harmonic transition-state theory on optB88-vdW//rev-vdW-DF2 run on TiI_ads → Ti_ads + I_ads on the Si termination of C49-TiSi2(021) (unit cell with a < c < b) (remark: the same calculation in rev-vdW-DF2 missed its lab check on barriers; the surface itself rearranges) finished: log10 of the forward rate coefficient in s⁻¹ at 200 °C = 3.8, log10 of the forward rate coefficient in s⁻¹ at 300 °C = 5.3, log10 of the forward rate coefficient in s⁻¹ at 400 °C = 6.3, 300 °C reverse rate constant per site at unit coverages, log10(k/s⁻¹) = 10.5
harmonic transition-state theory on RPBE//rev-vdW-DF2 run on elementary step cyclo[C(CHCH)CCHCHCH]* + O* -> cyclo[C(CHC)CCHCHCH]* + OH* on the Rh(211) surface finished: log10 of the forward rate constant in site⁻¹ s⁻¹ at 200 °C and unit coverages = 3.9, log10 of the forward rate constant in site⁻¹ s⁻¹ at 300 °C and unit coverages = 5.5, log10 of the forward rate constant in site⁻¹ s⁻¹ at 400 °C and unit coverages = 6.6, 300 °C reverse rate constant per site at unit coverages, log10(k/s⁻¹) = 3.0
harmonic transition-state theory on optB88-vdW//rev-vdW-DF2 run on the reaction Al(CH3)3I* + TaI4* → Al(CH3)2I* + Ta(CH3)I4* on Al-terminated Al3Ta(110) (remark: the same calculation in rev-vdW-DF2 missed its lab check on barriers; only an estimate, as no saddle converged; further bonds break past the saddle) finished: log10 of the forward rate constant in site⁻¹ s⁻¹ at 200 °C and unit coverages = -2.0, log10 of the forward rate constant in site⁻¹ s⁻¹ at 300 °C and unit coverages = 0.4, log10 of the forward rate constant in site⁻¹ s⁻¹ at 400 °C and unit coverages = 2.1, 300 °C reverse rate constant per site at unit coverages, log10(k/s⁻¹) = 6.8
harmonic transition-state theory on rev-vdW-DF2 run on dissociation of adsorbed SiHOH into adsorbed SiOH and H on Mo/Si-terminated tetragonal MoSi2(110) (remark: this method missed its lab check on barriers) finished: log10 of the forward rate coefficient in s⁻¹ at 200 °C = 6.5, log10 of the forward rate coefficient in s⁻¹ at 300 °C = 7.7, log10 of the forward rate coefficient in s⁻¹ at 400 °C = 8.6, 300 °C reverse rate constant per site at unit coverages, log10(k/s⁻¹) = 7.9
harmonic transition-state theory on rev-vdW-DF2 run on reaction Ni(Cp)* + O* → Ni(cyclo[CCHCHCHCH])* + OH* on Ni(111) (remark: this method missed its lab check on barriers) finished: log10 of the forward rate constant in site⁻¹ s⁻¹ at 200 °C and unit coverages = -1.4, log10 of the forward rate constant in site⁻¹ s⁻¹ at 300 °C and unit coverages = 1.0, log10 of the forward rate constant in site⁻¹ s⁻¹ at 400 °C and unit coverages = 2.7, 300 °C reverse rate constant per site at unit coverages, log10(k/s⁻¹) = 3.1
harmonic transition-state theory on optB88-vdW//rev-vdW-DF2 run on Si3H8(ads) → SiH3SiH2SiH2(ads) + H(ads) on Si-terminated NbSi2(10-12) (remark: the same calculation in rev-vdW-DF2 missed its lab check on barriers; it probably has a faster way to split) finished: log10 of the forward rate coefficient in s⁻¹ at 200 °C = 12.7, log10 of the forward rate coefficient in s⁻¹ at 300 °C = 12.8, log10 of the forward rate coefficient in s⁻¹ at 400 °C = 12.8, 300 °C reverse rate constant per site at unit coverages, log10(k/s⁻¹) = 5.3, log₁₀ of the surface reaction probability per collision from the gas phase at 300 °C = 0.0
harmonic transition-state theory on optB88-vdW//rev-vdW-DF2 run on the reaction AlH* → Al* + H* on Mo(110) (remark: the same calculation in rev-vdW-DF2 missed its lab check on barriers) finished: log10 of the forward rate coefficient in s⁻¹ at 200 °C = 11.5, log10 of the forward rate coefficient in s⁻¹ at 300 °C = 11.7, log10 of the forward rate coefficient in s⁻¹ at 400 °C = 11.9, 300 °C reverse rate constant per site at unit coverages, log10(k/s⁻¹) = 9.2
harmonic transition-state theory on rev-vdW-DF2 run on the reaction SiI4* → SiI3* + I* on Si-terminated TaSi2(10-12) (remark: this method missed its lab check on barriers; it probably has a faster way to split) finished: log10 of the forward rate coefficient in s⁻¹ at 200 °C = 12.4, log10 of the forward rate coefficient in s⁻¹ at 300 °C = 12.4, log10 of the forward rate coefficient in s⁻¹ at 400 °C = 12.4, log₁₀ of the surface reaction probability per collision from the gas phase at 300 °C = 0.0